DFT results

compound & symmetry & method & remark & direction-averaged hole mass mh (harmonic mean) [m0] \\
\hline
TiSiO4 & F-43m & r²SCAN & doubtful & 1.661 \\
Cs2AgBiCl6 double perovskite & Fm-3m & GLLB-SC & - & 0.481 \\